RPBE//rev-vdW-DF2 gives the reaction Ni(Cp)* → Ni* + (Cp)* on Al/Ni-terminated NiAl(110) precovered with 2.4 Ni(Cp) per nm² (periodic surface cell of 1.64 square nanometres) (remark: the barrier may be too high, as the path starts above the reactants' lowest state; the saddle has no imaginary mode on a rigid slab; a lower path may have been missed; DFT didn't follow the whole path) a reaction barrier measured from the adsorbed reactant of 1.33 eV and a reverse activation barrier from the separately adsorbed products of 0.26 eV.
r2SCAN+rVV10 gives a C atom (bonded to 3 H and N; one of 6 alike) of intact adsorbed HfCp(NMe2)3 on amorphous HfO2 surface at a coverage of 6.7 OH per nm² (coverage 0.84 × 10¹⁴ cm⁻²) (remark: one small patch, and a learned potential made the glass; at best metastable, as a reacted form is lower; a bond of the surface opens) a C-H bond length (min) of 1.09 Å, a distance from C to its farthest bonded H neighbor of 1.10 Å, a bonded C–N distance of 1.45 Å and a height h above the top non-H atom of the adsorbate-free slab of 4.2 Å.